| Formula | Case | Theory | Remark | Net Rh growth per cycle (100 °C) [atoms/nm²] |
|---|---|---|---|---|
| thermal ALD of rhodium on Rh(211) with RhCp(CO)2 as the precursor and N2H4 as the co-reactant | doses: 10 Pa for 2 s then 100 Pa for 10 s, with 5 s purges | a mean-field microkinetic model on RPBE//rev-vdW-DF2 (worse than guessing on published processes) | this model missed its lab check; every site acts as a step edge in the model; the precursor already loosens a ligand as it lands; the model has no sink for the precursor's carbon, so any that stays limits growth; no growth of Rh, with solid C favoured; that may be false, as this functional puts deposition too far uphill | 0.00 |